First-principles data

Formula; Symmetry; Functional; Remark; Result
V6CoAs; No. 200; r2SCAN; -; "elastic stiffness C11 356 GPa; elastic stiffness C12 128 GPa; elastic stiffness C44 86.2 GPa"
MAB phase Mn2AlB2; -; r2SCAN; -; "elastic stiffness C44 148 GPa; elastic stiffness C55 172 GPa; elastic stiffness C66 173 GPa"
Y2Mo3Si4; P21/c; r2SCAN; -; "elastic stiffness C44 105 GPa; elastic stiffness C55 102 GPa; elastic stiffness C66 123 GPa; elastic stiffness C15 -0.8 GPa; elastic stiffness C25 -10.7 GPa; elastic stiffness C35 8.9 GPa"
CuMgSnS4; No. 74; r2SCAN; -; "elastic stiffness C11 98.2 GPa; elastic stiffness C12 53.8 GPa; elastic stiffness C13 56.2 GPa; elastic stiffness C22 123 GPa; elastic stiffness C23 60.6 GPa; elastic stiffness C33 104 GPa"
BaTa(PO4)2; No. 12; r2SCAN; -; elastic stiffness C46 -12.9 GPa
C6H13ClN2; No. 36; r2SCAN+rVV10; -; "elastic stiffness C44 11.6 GPa; elastic stiffness C55 5.3 GPa; elastic stiffness C66 5.9 GPa"
Hf6C5N; No. 12; r2SCAN; -; elastic stiffness C46 6.0 GPa
C22H15Cl2O6P; No. 1; r2SCAN+rVV10; -; "elastic stiffness C44 6.9 GPa; elastic stiffness C55 5.0 GPa; elastic stiffness C66 4.5 GPa; elastic stiffness C14 -1.8 GPa; elastic stiffness C15 -0.3 GPa; elastic stiffness C16 -0.1 GPa"
Er5Ni3Al3Ge4; No. 59; r2SCAN; -; "elastic stiffness C11 198 GPa; elastic stiffness C12 83.8 GPa; elastic stiffness C13 64.4 GPa; elastic stiffness C22 189 GPa; elastic stiffness C23 55.7 GPa; elastic stiffness C33 193 GPa"
BaSr4O5; C2/m; r2SCAN; -; elastic stiffness C46 -4.2 GPa
La3Y2Au3; No. 71; r2SCAN; -; "elastic stiffness C11 91.0 GPa; elastic stiffness C12 43.9 GPa; elastic stiffness C13 46.9 GPa; elastic stiffness C22 77.5 GPa; elastic stiffness C23 42.0 GPa; elastic stiffness C33 85.3 GPa"
BaIr2Ga9; No. 191; r2SCAN; -; "elastic stiffness C11 171 GPa; elastic stiffness C12 84.8 GPa; elastic stiffness C13 44.8 GPa; elastic stiffness C33 128 GPa; elastic stiffness C44 54.6 GPa"
Na2Sn(OH)6; No. 148; r2SCAN+rVV10; -; "elastic stiffness C11 84.2 GPa; elastic stiffness C12 26.9 GPa; elastic stiffness C13 11.6 GPa; elastic stiffness C33 68.6 GPa; elastic stiffness C44 17.4 GPa; elastic stiffness C14 0.1 GPa"
Ca3Zn4Sn2; No. 12; r2SCAN; -; elastic stiffness C46 -7.8 GPa
Ca4SnS5; No. 79; r2SCAN; -; "elastic stiffness C11 124 GPa; elastic stiffness C12 32.4 GPa; elastic stiffness C13 21.1 GPa; elastic stiffness C33 128 GPa; elastic stiffness C44 28.7 GPa; elastic stiffness C66 38.7 GPa"
NdNi2In; No. 51; r2SCAN; -; "elastic stiffness C44 45.4 GPa; elastic stiffness C55 11.6 GPa; elastic stiffness C66 74.2 GPa"
Ca8CuSn2; No. 12; r2SCAN; -; elastic stiffness C46 2.1 GPa
FeNi5; No. 38; r2SCAN; -; "elastic stiffness C44 87.2 GPa; elastic stiffness C55 67.0 GPa; elastic stiffness C66 65.1 GPa"
Y3Ga7Al2; No. 65; r2SCAN; -; "elastic stiffness C44 44.8 GPa; elastic stiffness C55 55.0 GPa; elastic stiffness C66 46.3 GPa"
C16H20CuN14; No. 2; r2SCAN+rVV10; -; "elastic stiffness C45 0.5 GPa; elastic stiffness C46 -0.7 GPa; elastic stiffness C56 -2.3 GPa"
SrCaSn2O6; Pmn21; r2SCAN; -; "elastic stiffness C44 86.4 GPa; elastic stiffness C55 83.1 GPa; elastic stiffness C66 95.9 GPa"
BaCa2YAu4; R-3m; r2SCAN; -; "elastic stiffness C11 87.1 GPa; elastic stiffness C12 40.3 GPa; elastic stiffness C13 32.6 GPa; elastic stiffness C33 34.8 GPa; elastic stiffness C44 23.9 GPa; elastic stiffness C14 -2.8 GPa"
ZnInGaSn; No. 216; r2SCAN; elastically unstable; "elastic stiffness C11 48.3 GPa; elastic stiffness C12 52.5 GPa; elastic stiffness C44 -0.5 GPa"
InAlSe2; No. 140; r2SCAN+rVV10; -; "elastic stiffness C11 68.0 GPa; elastic stiffness C12 25.0 GPa; elastic stiffness C13 13.9 GPa; elastic stiffness C33 101 GPa; elastic stiffness C44 28.2 GPa; elastic stiffness C66 19.6 GPa"